- LaNi4Sn (space group Cmmm): r2SCAN permittivity at 633 nm (ε1) -9.3, permittivity at 633 nm (ε2) 18
- Bi4GeSe7 (space group P-3m1): r2SCAN+rVV10 shear modulus 22.5 GPa, Young's modulus 56.0 GPa, Poisson ratio 0.24, density 7.25 g/cm³, hydrostatic bulk modulus 33.3 GPa, universal anisotropy index 1.4
- Ca2In4Bi3 (space group C2/m): r2SCAN+rVV10 mean Bader basin volume (Ca) 15.4 Å³, mean Bader basin volume (In) 28.4 Å³, mean Bader basin volume (Bi) 36.8 Å³
- TlGdP2S6 (space group P21): r2SCAN+rVV10 Curie temperature 1.1 K, mean field temperature 2.7 K, Curie Weiss temperature 2.7 K, magnon bandwidth 0.34 meV